First-principles data

Q: What does PBEsol on r²SCAN+rVV10 geometries give for an unsupported (100) nanosheet comprising 6 cationic layers of orthorhombic Pca21-HfO$_{2}$ (polar axis: c, surface substitution: one O by 2 F, substitutions per face: 2, cell area: 25 Å²) (remark: not checked against measurements; the bare film is only metastable)?
A: The total-energy change per oxygen atom of the bare film replaced by 2 F, with uptake of HF and release of H$_{2}$O (exothermic if negative) is -2.088 eV.

Task: estimate the optB88-vdW//rev-vdW-DF2 result for *CH$_{3}$CH$_{2}$I → *C$_{2}$H$_{5}$ + *I on Ru(0001) predosed with chlorine to 5.9 atoms nm⁻² (slab area 1.02 × 10⁻¹⁴ cm² per cell) (remark: the same calculation in rev-vdW-DF2 missed its lab check on clean surfaces' barriers).
Answer: barrier height from the adsorbed reactant to the transition state 1.00 eV, activation energy of the reverse reaction from the separately adsorbed products 1.92 eV and difference in gas-referenced transition-state energy between the covered and clean surfaces (covered − clean) 1.05 eV

Q: What does DFT (PBEsol) give for the band of the Y-O stretch of OH bonded to Y (one mode per cell) at the reacting site before the step Y-O-H* + HfCl4 → Y-O-HfCl3* + HCl (earlier: YCp3 binds at O-H and loses Cp as CpH, then H2O replaces the grafted group's Cp with OH, releasing CpH (twice)) on α-cristobalite SiO2(101) with 4.9 single silanols per nm² (1.6 nm² cell) (remark: such values missed their lab check in r2SCAN+rVV10; one OH had gained or lost an atom beforehand, which the equation doesn't show; less sure, as it couples to atoms that were held)?
A: The band position (harmonic approximation) is 607 cm^-1.

Q: What does r²SCAN ΔSCF on r²SCAN+rVV10 geometries give for an O atom (in ClOS; bonded to S, and to Si of the surface) of reacted SOCl2 (split into ClOS (on Si) and Cl (on Si)) on hydrogen-terminated silicon (111) with one hydrogen atom on each outermost silicon atom (surface coverage 0.87 nm⁻²) (remark: its lab check passed, but had no case like this; other products may be lower)?
A: The O 1s binding energy (referenced to the vacuum level of the adsorbate-free surface, calibrated to one measured line) is 536.74 eV.